Computed values

| Crystal | Case | Theory | Remark | Infrared intensity (per cell, field normal to the surface) [km/mol] |
|---|---|---|---|---|
| amorphous InGaZnO4 with 6.9 OH/nm² | band of the antisymmetric Si-O stretch of O bonded to Ga and Si (mixed with the Ga-O stretch of O bonded to Ga and Si; one mode per cell) at the reacting site after the step O-H* + O-SiH3* → (O)2SiH2* + H2 (earlier: SiH3(NiPr2) binds at O-H and loses NiPr2 as HNiPr2), supercell cross-section 1.2 nm² | r2SCAN+rVV10 | not checked against measurements; one small patch, and a learned potential made the glass; the product may have lower forms | 0.2 |
| hydroxylated α-cristobalite SiO2(101) (single silanols, 4.9 OH/nm²) | band of the Si-O stretch of O bonded to Mg and Si (the higher in wavenumber of 2 such; one mode per cell) at the reacting site before the step Mg-O-H* + Hf(NMe2)4 → Mg-O-Hf(NMe2)3* + HNMe2 (earlier: MgCp2 binds at O-H and loses Cp as CpH, then H2O replaces the grafted group's Cp with OH, releasing CpH), supercell cross-section 1.6 nm² | r2SCAN+rVV10 | not checked against measurements; other bonds also changed, which the equation doesn't show | 220 |
| (2×1) reconstruction of clean Si(001) | band of the bend of GeH bonded to three Si (2 modes per cell) at the reacting site after the step SnH4(g) → SnH3* + H* (at neighbouring atoms of two dimers in one row (bare Ge and bare Ge)), supercell cross-section 2.4 nm² | rev-vdW-DF2 | not checked against measurements; the product may have lower forms | 0.3 |
| α-Al2O3(0001) (hydroxylated, bridging OH: 15.3 nm⁻²) | band of the Mo-F stretch of F bonded to Mo (the lower in wavenumber of 2 such; one mode per cell) at the reacting site after the step O-H* + MoF6 → O-MoF5* + HF, supercell cross-section 1.4 nm² | r2SCAN+rVV10 | not checked against measurements; the product may have lower forms; less sure, as it couples to atoms that were held | 6.1 |